DFT results

When the Ni2Ge3O8 (100) surface (C2/m, No. 12) (9.4-Å-thick slab) is calculated with r²SCAN+rVV10, the E_vac − E_VBM is 5.65 eV.
When the (001) surface of TaMoB (Cmcm) (7.9 Å film) is calculated with BEEF-vdW, the WF is 4.08 eV.